B3LYP-D4/C-PCM with no outer waters predicts that the water-solvated [Sn(C₂H₄NO₂)₂(OH)₂] complex (distorted octahedral, singlet, ligand bound by 2 amine N and 2 carboxyl O; ligand, in any protonation state: glycinate) has a d(O–H) of the most positively charged hydrogen of 0.970 Å, a vibrational zero-point energy of 439.5 kJ mol⁻¹ and a Sn coordination number of 6.

B3LYP-D4/C-PCM with no outer waters gives [Zr(H₃SiO₄)(OH)₂(H₂O)₃]⁺(aq) (distorted octahedral, singlet, ligand bound by 1 O, protonated at O ×3; ligand, in any protonation state: silicate) a d(O–H) of the most positively charged hydrogen of 0.971 Å, a vibrational zero-point energy of 377.9 kJ mol⁻¹ and a Zr coordination number of 6.